{"formula": "Cl substituting for Al at the Σ5 (310)[001] symmetric tilt grain boundary in RhAl with the CsCl structure", "case": "most stable site, solute coverage of 1 atom per 0.84 nm²", "xc": "r²SCAN", "d_min(Cl-Al) at the Cl solute [Å]": 2.25, "d_min(Cl-Rh) at the Cl solute [Å]": 2.34, "Voronoi volume of the Cl solute [Å3]": 16.4}
{"formula": "Cl substituting for Cu at the coincidence interface of Al-terminated θ-CuAl2(001) with O-terminated α-quartz SiO2(0001)", "case": "most stable site, one solute atom per 1.08 nm², matched at 3:5 surface cells, rotated by 15°, SiO2 strained by 3.5% and -0.4%", "xc": "r²SCAN", "remark": "an idealized interface, with no sites tried inside the SiO2; the partner has distorted; a lower structure may exist", "d_min(Cl-Al) at the Cl solute [Å]": 2.27, "d_min(Cl-O) at the Cl solute [Å]": 2.82, "Bader charge of the chlorine solute [e]": -0.94, "Voronoi volume of the Cl solute [Å3]": 20.6}
{"formula": "substitutional Cl on the Ru sublattice at the Σ9 (221)/[1-10] STGB in CsCl-type RuAl", "case": "most stable site, solute coverage of 1 atom per 0.80 nm²", "xc": "r²SCAN", "d_min(Cl-Al) at the Cl solute [Å]": 2.34, "d_min(Cl-Ru) at the Cl solute [Å]": 2.37, "Bader charge of the chlorine solute [e]": -0.88, "Voronoi volume of the Cl solute [Å3]": 15.9}
{"formula": "chlorine substituting for scandium at the Σ3 (112)[1-10] symmetric tilt grain boundary in L1_2 Al3Sc", "case": "most stable site, solute coverage of 1 atom per 1.64 nm²", "xc": "r²SCAN", "d_min(Cl-Al) at the Cl solute [Å]": 2.63, "d_min(Cl-Sc) at the Cl solute [Å]": 2.69, "Bader charge of the chlorine solute [e]": -0.99, "Voronoi volume of the Cl solute [Å3]": 19.8}
{"formula": "Cl substituting for Cu at the (211) twin boundary in θ-CuAl2", "case": "most stable site, solute coverage of 1 atom per 0.74 nm²", "xc": "r²SCAN", "d_min(Cl-Al) at the Cl solute [Å]": 2.28, "Voronoi volume of the Cl solute [Å3]": 17.6}
{"formula": "Cl substituting for Cu at the coincidence interface of Al-terminated θ-CuAl2(001) with TiN(001)", "case": "most stable site, one solute atom per 0.72 nm², matched at 1:4 surface cells, rotated by 0°, TiN strained by 0.3% and 0.3%", "xc": "r²SCAN", "remark": "an idealized interface, with no sites tried inside the TiN", "d_min(Cl-Al) at the Cl solute [Å]": 2.33, "d_min(Cl-Ti) at the Cl solute [Å]": 2.50, "d_min(Cl-N) at the Cl solute [Å]": 2.83, "Voronoi volume of the Cl solute [Å3]": 17.8}